When ordered PtAl0.5Ga0.5 in P4/mmm is calculated with DFT-r2SCAN (remark: doubtful: the cell and its end members may not have kept one structure), the ΔE_mix vs. Pm-3m PtAl and Pm-3m PtGa is 10.55 meV atom⁻¹.